Computed values

beta-GaSe (P63/mmc), Ru substituting for Ga, 1 in 16 / MS1 / net spin magnetic moment per cell: 0.998 μB / largest local spin magnetic moment μ_spin: 0.657 μB
Pb2O3 (Pnma), (001) surface, 8.8 Å film / mBEEF / electron affinity (EA): 4.23 eV
intermetallic Mn5Fe2Ni3(110) slab (P4/mmm, #123), film 6.0 angstroms in thickness / DFT-r2SCAN / WF: 4.43 eV
Ti2PtNiCu2Al2 (P-4m2), neutral Ti-on-Ni antisite, 32-atom cell / DFT-PBEsol / average DOS within approximately ±0.4 eV of the Fermi level: 0.579 states/eV per atom / spin polarization near E_F: -2.34 % / net spin magnetic moment per cell: 2.708 μB / largest local spin magnetic moment μ_spin: 1.010 μB
Rb5AgSb2 (rubidium silver antimonide) (R-3m, #166), neutral Rb antisite on the Ag site (Rb_Ag), 32-atom supercell / DFT-HSE06 (remark: doubtful) / calculated largest spacing between adjacent energy levels near the Fermi level: 0.967 eV
ZnMoO4 (P2/c), (001) surface, 4.9 Å film / r2SCAN+rVV10 / valence band maximum below the vacuum level: 8.14 eV
intermetallic TaCo2 (Fd-3m, #227), Sn on the Co site (Sn_Co), 1 in every 16 substituted / optB86b-vdW / average DOS within approximately ±0.4 eV of the Fermi level: 1.339 states/eV per atom / net spin magnetic moment per cell: 0.004 μB / largest local spin magnetic moment μ_spin: 0.003 μB
Zr5Pb3O (P63/mcm), neutral Pb vacancy, 36-atom cell / DFT-PBEsol / average DOS within approximately ±0.4 eV of the Fermi level: 0.629 states/eV per atom